Calculated properties

[HSE06 on r²SCAN+rVV10 geometries] zinc-blende-type Al0.67Sc0.33N alloyed with In at a cation fraction of 12.5%, zero pressure, one Al26Sc16In6N48 SQS (remark: this method missed its lab check): theoretical bandgap energy (counting any defect levels) = 3.9 eV
[HSE] Hf0.5Zr0.5O2 in the monoclinic P21/c phase with cation-site fractions of 3.12% Y and 3.12% Ga and a compensating O-site vacancy fraction of 1.56%, zero pressure, one Hf15Zr15YGaO63 SQS (remark: not checked against measurements): theoretical bandgap energy (counting any defect levels) = 5.3 eV
[r²SCAN] Y-doped polar orthorhombic Hf0.5Zr0.5O2 (Pca2₁) with Y on 12.5% of cation sites and charge-compensating vacancies on 3.12% of O sites, (111)-oriented film at 0% biaxial strain, single Hf14Zr14Y4O62 special quasirandom structure (remark: not checked against measurements): theoretical bandgap energy (counting any defect levels) = 4.2 eV
[HSE06 on r²SCAN+rVV10 geometries] 5-layer stack of BN in Ab Ca Ab Ba Ab stacking, sites labeled bottom to top, uppercase for anions and lowercase for cations (remark: not checked against measurements): theoretical bandgap energy = 5.5 eV
[r²SCAN] polar orthorhombic (Pca21) ZrO2 with Ge on 6.25% of the cation sites, zero pressure, one Zr30Ge2O64 SQS (remark: not checked against measurements): theoretical bandgap energy (counting any defect levels) = 4.3 eV
[HSE06 on r²SCAN+rVV10 geometries] α-PbO2-type TiO2 supercell (8 formula units) containing 3 Ce on the Ti sublattice, SG P1, 1 SQS cell, unstressed (remark: not checked against measurements; the α-PbO2-type cell is partly reconstructed; the α-PbO2-type cell's phonons weren't tested): theoretical bandgap energy = 3.5 eV
[r²SCAN] Sc-doped polar orthorhombic ZrO2 (Pca2₁) with Sc on 6.25% of cation sites and charge-compensating vacancies on 1.56% of O sites, (001)-oriented film at +3% biaxial strain, single Zr30Sc2O63 special quasirandom structure (remark: not checked against measurements): theoretical bandgap energy (counting any defect levels) = 3.9 eV
[HSE06 on r²SCAN+rVV10 geometries] wurtzite Al0.75Sc0.25N with 2.08% La on the cation sublattice, no applied stress, one quasirandom Al35Sc12LaN48 supercell, lowest-energy route found for polarity inversion of 48 f.u., path unconstrained: theoretical bandgap energy (at the transition state) = 4.0 eV